Computed values

Within transition-state theory on r²SCAN+rVV10, a single Na adatom on bare AlN(10-10) (remark: this method missed its lab check on barriers; only a scale, as the barrier is under 3 kT) is found to have a k_hop per path along the easiest direction (T = 25 °C) of 4.6e+11 s⁻¹, a k_hop per path along the easiest direction (T = 100 °C) of 6.3e+11 s⁻¹, a k_hop per path along the easiest direction (T = 250 °C) of 9.1e+11 s⁻¹ and a k_hop per path along the easiest direction (T = 400 °C) of 1.1e+12 s⁻¹. the reaction CH3CH(CH2)NCHCH* → CH3C(CH2)NCHCH* + H* on Ni/Si-terminated NiSi(010) (axes b < a < c) was studied in optB88-vdW//rev-vdW-DF2 (remark: not checked against measurements), where its energy of reaction with all species adsorbed separately equals 0.19 eV.